Calculated properties

S segregant at the Σ11 (113)[1$\bar{1}$0] STGB in fcc Ag, substituting for Ag 2.5 Å from the boundary plane, one solute atom per 0.70 nm² | r²SCAN (remark: this method missed its lab check) | segregation energy relative to a substitutional site in bulk Ag (negative = favorable segregation) 0.06 eV
hydroxylated (0001) surface of wurtzite ZnO with 5.6 bridging OH groups per nm², Si atom (in H8NSi3; bonded to 2 H and N, and to O of the surface; Si-N 1.80 Å, Si-surface O 1.60 Å) of reacted trisilylamine (split into H8NSi3 (on O and Zn) and H (on Zn)), coverage 0.92 per nm² | HSE06 ΔSCF on r2SCAN+rVV10 geometries (remark: not checked against measurements; the slab has an unscreened polarization field; other products may be lower) | shift in Si 2p3/2 binding energy from that of Si bonded to 3 H and N in SiH$_3$(NSi$_2$H$_6$) vapor -2.69 eV